Ti2SnO6 (P-31m) was studied in r²SCAN+U, where its V/N equals 11 A^3/atom. CaV3O8 (C2/m) was studied in r²SCAN+U+rVV10 (remark: the magnetic order is undecided), where its largest site-resolved magnetic moment equals 0.77 μB, its magnetic polarization J equals 0.07 T and its magnetic energy difference ΔE = E_other − E_FM (lowest-energy other order) equals 0.0 meV per magnetic atom. Within r²SCAN+rVV10, SrBi2O6 (P-31m) is found to have a shear modulus μ of 39 GPa and an E-modulus of 101 GPa. The (101) surface plane of Zn2SiTe4 (I-42m) was studied in r²SCAN+rVV10, where its surface formation energy equals 0.4 J/m^2. Within r²SCAN, Sr3IrN3 (P63/m) is found to have a V/N of 19 A^3/atom. Within r²SCAN+rVV10, ZnCr2F12 (P-1) is found to have an E_form of -2.5 eV/atom. ZrRhSb (F-43m) was studied in HSE06, where its calculated smallest valence-to-conduction band separation at the same k-point equals 2.51 eV and its calculated E_g (with SOC) equals 1.50 eV. PtSi3P2 (P1) was studied in G0W0 from HSE06, where its lowest direct QP gap from one-shot GW starting from HSE06 equals 1.83 eV and its E_g^dir − E_g (HSE06+G0W0) equals 0.64 eV.